Task: estimate the rev-vdW-DF2 with HSE06 band edges result for Al on Mo's site in 2H-MoTe2 [P63/mmc] (with the pure elements as reservoirs) (remark: not checked against measurements).
Answer: defect formation energy with EF halfway between the VBM and CBM 1.99 eV and energetically most favorable charge state, Fermi level halfway between VBM and CBM -1 e

Q: What does rev-vdW-DF2 with HSE06 band edges give for Cr on Si's site in beta-Si3N4 [P63/m] (with the pure elements as reservoirs) (remark: not checked against measurements)?
A: The defect formation energy with EF halfway between the VBM and CBM is 2.99 eV and the energetically most favorable charge state, Fermi level halfway between VBM and CBM is 0.00 e.

Task: estimate the rev-vdW-DF2 with HSE06 band edges result for substitutional vanadium in cubic diamond (C) (μi = μi(pure element) for every species) (remark: not converged with the cell's size; not checked against measurements).
Answer: defect formation energy with EF halfway between the VBM and CBM 8.91 eV and energetically most favorable charge state, Fermi level halfway between VBM and CBM 0.00 e

Task: estimate the r²SCAN+rVV10 with HSE06 band edges result for Te-site O in TeZn (μi = μi(pure element) for every species) (remark: not checked against measurements).
Answer: defect formation energy with EF halfway between the VBM and CBM -0.43 eV and energetically most favorable charge state, Fermi level halfway between VBM and CBM 0.00 e

Task: estimate the hybrid DFT (HSE06) result for C-site Rh in 4H-CSi (Wyckoff 2a site with 4 Si neighbours, mean distance 1.89 Å, chemical potentials set to the elemental phases) (remark: a hybrid suits this metal reservoir poorly; not checked against measurements).
Answer: defect formation energy with EF halfway between the VBM and CBM 3.23 eV, energetically most favorable charge state, Fermi level halfway between VBM and CBM 1 e, formation energy at the VBM for charge state +1 1.66 eV, formation energy at the VBM for charge state 0 4.12 eV and formation energy at the VBM for charge state -1 6.71 eV

Q: What does r²SCAN+rVV10 with HSE06 band edges give for Cr at an interstitial site in alpha-OSn (μi = μi(pure element) for every species) (remark: an unsure finite-size correction; a lower state may be missing; not checked against measurements)?
A: The defect formation energy with EF halfway between the VBM and CBM is 1.54 eV and the energetically most favorable charge state, Fermi level halfway between VBM and CBM is 1 e.

Q: What does r²SCAN+rVV10 with HSE06 band edges give for Zn at an interstitial site in AsIn4P3 [P-43m, cubic] (atomically ordered alloy, each species in equilibrium with its pure elemental phase) (remark: a lower state may be missing; not checked against measurements)?
A: The defect formation energy with EF halfway between the VBM and CBM is 1.14 eV and the energetically most favorable charge state, Fermi level halfway between VBM and CBM is 2 e.

Q: What does hybrid DFT (HSE06) give for interstitial W in HfO2 [Pca21] (with the pure elements as reservoirs) (remark: a lower state may be missing; a hybrid suits this metal reservoir poorly; not checked against measurements)?
A: The defect formation energy with EF halfway between the VBM and CBM is 6.39 eV, the energetically most favorable charge state, Fermi level halfway between VBM and CBM is 2 e, the formation energy at the VBM for charge state +5 is -7.24 eV, the formation energy at the VBM for charge state +4 is -5.20 eV, the formation energy at the VBM for charge state +3 is -2.49 eV and the formation energy at the VBM for charge state +2 is 0.31 eV.

Task: estimate the hybrid DFT (HSE06) result for Zr-site Y in HfO4Zr [P-1, triclinic] (atomically ordered alloy, each species in equilibrium with its pure elemental phase) (remark: a hybrid suits this metal reservoir poorly; not checked against measurements).
Answer: defect formation energy with EF halfway between the VBM and CBM 0.82 eV, energetically most favorable charge state, Fermi level halfway between VBM and CBM -1 e, formation energy at the VBM for charge state +1 1.79 eV and formation energy at the VBM for charge state -1 3.55 eV

Task: estimate the rev-vdW-DF2 with HSE06 band edges result for Na at an interstitial site in CuAu-ordered AlAs2Ga [P-4m2, tetragonal] (atomically ordered alloy, each species in equilibrium with its pure elemental phase) (remark: a lower state may be missing; not checked against measurements).
Answer: defect formation energy with EF halfway between the VBM and CBM 0.87 eV and energetically most favorable charge state, Fermi level halfway between VBM and CBM 1 e

Task: estimate the r²SCAN with HSE06 band edges result for F-site N in trigonal FOY (μi = μi(pure element) for every species) (remark: not checked against measurements).
Answer: defect formation energy with EF halfway between the VBM and CBM 7.74 eV and energetically most favorable charge state, Fermi level halfway between VBM and CBM -2 e

Task: estimate the r²SCAN with HSE06 band edges result for O-site Cl in polar orthorhombic O2Zr (site 4a, first shell 3 × Zr and 1 × O at 2.23 Å on average, μi = μi(elemental)) (remark: not converged with the cell's size; not checked against measurements).
Answer: defect formation energy with EF halfway between the VBM and CBM 3.51 eV and energetically most favorable charge state, Fermi level halfway between VBM and CBM 1 e

Task: estimate the r²SCAN with HSE06 band edges result for P at an interstitial site in O3W [P2_1/c, monoclinic] (μi = μi(pure element) for every species) (remark: a lower state may be missing; an unsure finite-size correction; not checked against measurements).
Answer: defect formation energy with EF halfway between the VBM and CBM -5.65 eV and energetically most favorable charge state, Fermi level halfway between VBM and CBM 5 e

Q: What does hybrid DFT (HSE06) give for Zn-site Sb in GaInO4Zn [R3m, rhombohedral] (μi = μi(pure element) for every species) (remark: not checked against measurements)?
A: The defect formation energy with EF halfway between the VBM and CBM is -0.11 eV, the energetically most favorable charge state, Fermi level halfway between VBM and CBM is 3 e, the formation energy at the VBM for charge state +3 is -4.66 eV and the formation energy at the VBM for charge state +1 is 0.02 eV.

Task: estimate the rev-vdW-DF2 with HSE06 band edges result for Cu on Ga's site in α-Ga2O3 [R-3c] (with the pure elements as reservoirs) (remark: not checked against measurements).
Answer: defect formation energy with EF halfway between the VBM and CBM 4.02 eV and energetically most favorable charge state, Fermi level halfway between VBM and CBM 0.00 e

Q: What does rev-vdW-DF2 with HSE06 band edges give for Zn-site Ta in SeZn (μi = μi(pure element) for every species) (remark: not checked against measurements)?
A: The defect formation energy with EF halfway between the VBM and CBM is 2.61 eV and the energetically most favorable charge state, Fermi level halfway between VBM and CBM is 1 e.

Task: estimate the rev-vdW-DF2 with HSE06 band edges result for S on As's site in zinc-blende GaAs [F-43m] (with the pure elements as reservoirs) (remark: not checked against measurements).
Answer: defect formation energy with EF halfway between the VBM and CBM -0.25 eV and energetically most favorable charge state, Fermi level halfway between VBM and CBM 1 e

Task: estimate the r²SCAN+rVV10 with HSE06 band edges result for P-site N in InP (μi = μi(pure element) for every species) (remark: not checked against measurements).
Answer: defect formation energy with EF halfway between the VBM and CBM 1.30 eV and energetically most favorable charge state, Fermi level halfway between VBM and CBM 0.00 e

Task: estimate the r²SCAN with HSE06 band edges result for Mo at an interstitial site in cubic AlP (μi = μi(pure element) for every species) (remark: a lower state may be missing; not checked against measurements).
Answer: defect formation energy with EF halfway between the VBM and CBM 2.69 eV and energetically most favorable charge state, Fermi level halfway between VBM and CBM 1 e

Task: estimate the r²SCAN with HSE06 band edges result for O-site P in cubic Dy2O3 (μi = μi(pure element) for every species) (remark: the guest's 4f shell is frozen; not checked against measurements).
Answer: defect formation energy with EF halfway between the VBM and CBM 6.69 eV and energetically most favorable charge state, Fermi level halfway between VBM and CBM 1 e

Q: What does r²SCAN+rVV10 with HSE06 band edges give for F at an interstitial site in alpha-Bi2Te3 (μi = μi(pure element) for every species) (remark: a lower state may be missing; not checked against measurements)?
A: The defect formation energy with EF halfway between the VBM and CBM is -2.27 eV and the energetically most favorable charge state, Fermi level halfway between VBM and CBM is -1 e.

Task: estimate the hybrid DFT (HSE06) result for In-site Ti in Al7InN8 [Cm, monoclinic] (atomically ordered alloy, each species in equilibrium with its pure elemental phase) (remark: a hybrid suits this metal reservoir poorly; not checked against measurements).
Answer: defect formation energy with EF halfway between the VBM and CBM -3.92 eV, energetically most favorable charge state, Fermi level halfway between VBM and CBM 1 e, formation energy at the VBM for charge state +1 -6.20 eV and formation energy at the VBM for charge state 0 -2.63 eV

Q: What does r²SCAN+rVV10 with HSE06 band edges give for Zr on Bi's site in BiSbTe3 [P2/m] (an ordered alloy, with the pure elements as reservoirs) (remark: an unsure finite-size correction; not checked against measurements)?
A: The defect formation energy with EF halfway between the VBM and CBM is -1.95 eV and the energetically most favorable charge state, Fermi level halfway between VBM and CBM is 1 e.

Task: estimate the r²SCAN with HSE06 band edges result for Y-site Sc in cubic O3Y2 (Wyckoff 8a site with 6 O neighbours, mean distance 2.28 Å, chemical potentials set to the elemental phases) (remark: not checked against measurements).
Answer: defect formation energy with EF halfway between the VBM and CBM 0.32 eV and energetically most favorable charge state, Fermi level halfway between VBM and CBM 0.00 e

Task: estimate the r²SCAN with HSE06 band edges + a polaron self-interaction correction result for Cd-site Cu in cubic CdS [F-43m, cubic] (μi = μi(pure element) for every species) (remark: not checked against measurements).
Answer: defect formation energy with EF halfway between the VBM and CBM 1.52 eV and energetically most favorable charge state, Fermi level halfway between VBM and CBM 0.00 e

Q: What does r²SCAN with HSE06 band edges give for O-site Br in anatase (O2Ti) (μi = μi(pure element) for every species) (remark: not checked against measurements)?
A: The defect formation energy with EF halfway between the VBM and CBM is 3.79 eV and the energetically most favorable charge state, Fermi level halfway between VBM and CBM is 1 e.

Q: What does r²SCAN+rVV10 with HSE06 band edges give for B at an interstitial site in AlAs4In3 [P-43m, cubic] (atomically ordered alloy, each species in equilibrium with its pure elemental phase) (remark: a lower state may be missing; not checked against measurements)?
A: The defect formation energy with EF halfway between the VBM and CBM is 3.24 eV and the energetically most favorable charge state, Fermi level halfway between VBM and CBM is 1 e.

Task: estimate the r²SCAN with HSE06 band edges result for Si-site Rh in zinc-blende GeSi (μi = μi(pure element) for every species) (remark: not checked against measurements).
Answer: defect formation energy with EF halfway between the VBM and CBM 0.88 eV and energetically most favorable charge state, Fermi level halfway between VBM and CBM 0.00 e

Task: estimate the rev-vdW-DF2 with HSE06 band edges result for interstitial Cl in CaF2 [Fm-3m] (with the pure elements as reservoirs) (remark: a lower state may be missing; not checked against measurements).
Answer: defect formation energy with EF halfway between the VBM and CBM 1.64 eV and energetically most favorable charge state, Fermi level halfway between VBM and CBM -1 e

Q: What does rev-vdW-DF2 with HSE06 band edges give for O-site F in normal spinel Al2MgO4 (μi = μi(pure element) for every species) (remark: not checked against measurements)?
A: The defect formation energy with EF halfway between the VBM and CBM is -0.02 eV and the energetically most favorable charge state, Fermi level halfway between VBM and CBM is 1 e.

Q: What does r²SCAN with HSE06 band edges give for interstitial P in YAG (Y3Al5O12) [Ia-3d] (with the pure elements as reservoirs) (remark: a lower state may be missing; an unsure finite-size correction; not checked against measurements)?
A: The defect formation energy with EF halfway between the VBM and CBM is 4.38 eV and the energetically most favorable charge state, Fermi level halfway between VBM and CBM is 3 e.

Q: What does r²SCAN+rVV10 with HSE06 band edges give for Se-site C in alpha-GeSe [Pnma, orthorhombic] (μi = μi(pure element) for every species) (remark: not checked against measurements)?
A: The defect formation energy with EF halfway between the VBM and CBM is 3.19 eV and the energetically most favorable charge state, Fermi level halfway between VBM and CBM is -2 e.